First-principles data

Calculations on Co2 Mg1 N1 Ni1 [P4/mmm, no. 123] with PET-OMat-S (machine-learned potential) yield an atomic volume of 11.0 Å^3/atom.